a free-standing (101) film of 8 cation layers cut from polar orthorhombic (Pca21) Hf0.5Zr0.5O2, polar axis c, Hf and Zr in alternate planes, with 1 × (O replaced by 2 Cl) on each face per 37 Å² cell | r2SCAN+rVV10 (remark: not checked against measurements; it may have no barrier to the lower form; only metastable) | mean cation–O bond length for 3-coordinate O on the positively polarized surface: 2.08 Å | mean Bader partial charge on oxygen atoms bridging 3 cations at the face toward which the polarization points: -1.31 e